Crystal  System  Method  Remark  Result
an N vacancy with added F near the interface of SiO2 on the polar faces of GaN  3.9 Å into the GaN from interface 1, the Ga face, (0001), of GaN against SiO2  HSE  one site in one model; this method missed its lab check  Fermi level position above the GaN VBM where the stable charge state changes between +2 and 0 2.52 eV
an N dangling bond (backed by two Si) with added F near the interface of Si3N4 on the polar faces of GaN  2.7 Å into the amorphous Si3N4 from interface 1, the Ga face, (0001), of GaN against Si3N4  TASK  one site in one model; a lower structure may be missing; the passivant doesn't stay bonded at the defect; the defect moves or rebonds away from this site; the same calculation in HSE06 missed its lab check  Fermi level position above the GaN VBM where the stable charge state changes between -1 and -2 1.48 eV
N vacancy near the interface of pseudomorphic Al0.5Ga0.5N on GaN(0001)  3.5 Å deep in Al0.5Ga0.5N, from interface 1 (Ga-polar (0001) GaN against Al0.5Ga0.5N), coordinated by 2 Al and 2 Ga  HISS  one site in one model; one charge is only metastable; the same calculation in HSE06 missed its lab check  Fermi level position above the GaN VBM where the stable charge state changes between 0 and -1 4.12 eV
F_N near the Al2O3/GaN(0001) interface  0.4 Å inside GaN from interface 1, Al2O3/GaN on the (0001) Ga face  HISS  one site in one model; one charge is only metastable; includes a wider rearrangement of the stack; the same calculation in HSE06 missed its lab check  Fermi level position above the GaN VBM where the stable charge state changes between 0 and -1 4.38 eV
missing O atom near the interface of a HfO2 film on GaN(0001)  3.9 Å from the N-face GaN (000-1) interface (interface 2) into the amorphous HfO2, bonded to 4 Hf  TASK  one site in one model; one charge is only metastable; the defect moves or rebonds away from this site; a lower structure may be missing; the same calculation in HSE06 missed its lab check  Fermi level position above the GaN VBM where the stable charge state changes between +2 and +1 4.17 eV; Fermi level position above the GaN VBM where the stable charge state changes between +2 and 0 3.29 eV
H-decorated N vacancy near the interface of Al0.25Ga0.75N grown pseudomorphically on GaN(0001)  1.6 Å into the Al0.25Ga0.75N from interface 2, the N face, (000-1), of GaN against Al0.25Ga0.75N  HISS  one site in one model; the passivant doesn't stay bonded at the defect; the same calculation in HSE06 missed its lab check  Fermi level position above the GaN VBM where the stable charge state changes between +2 and 0 2.70 eV